Compound	Space group	System	Theory	Result	experiment
Zr6AlGe	C2	-	DFT (r2SCAN)	total magnetic moment per atom 0.0 μB per atom	-
Ti5Co2CuC5	P4/mmm, #123	-	DFT (r2SCAN)	mass per unit volume 5.78 g/cm^3; energy above the lowest-energy combination of other phases 96 meV atom⁻¹; cohesive energy of the solid 6.41 eV/atom; density of states at the Fermi energy 0.15 per eV per atom	-
V3Ge2	P4/mbm	no spin	DFT (r2SCAN)	calculated E_gap 0.0 eV	V3Ge2 (phase not stated): band gap = 0 eV (metallic, no gap)
tiemannite (mercuric selenide)	-	start: r²SCAN	G0W0's levels and their symmetry (from r²SCAN, with HSE06's spin-orbit coupling)	classification margin from one-shot GW 0.33 eV; E_inv (G0W0, negative for inverted bands) -0.52 eV	-